K2CuNbSe4 [Fddd, No. 70] / r²SCAN+rVV10 / energy to give off solid Se 0.86 eV per Se atom / mass that the first step gives off as Se 11.5 %
CuTaSe2 [P63mc, No. 186] / r²SCAN (remark: the crystal is unstable) / energy to give off solid Se -0.23 eV per Se atom
InSiSe3 [C2/m, No. 12] / r²SCAN+rVV10 / energy to give off solid Se 0.89 eV per Se atom / mass that the first step gives off as Se 41.6 %
ThSbSe2 [P-3m1, No. 164] / r²SCAN+rVV10 (remark: the crystal is unstable) / energy to give off solid Se 1.08 eV per Se atom
Rb2WSe4 [Pnma] / r²SCAN+rVV10 / energy to give off solid Se 1.03 eV per Se atom / mass that the first step gives off as Se 35.3 %
LiScSe2 [R-3m, No. 166] / r²SCAN / energy to give off solid Se 2.81 eV per Se atom / mass that the first step gives off as Se 7.5 %
RbLuSe2 [R-3m, No. 166] / r²SCAN+rVV10 / energy to give off solid Se 3.94 eV per Se atom / mass that the first step gives off as Se 37.8 %
NaSbSe2 [Fd-3m, No. 227] / r²SCAN+rVV10 (remark: the crystal is unstable) / energy to give off solid Se 0.59 eV per Se atom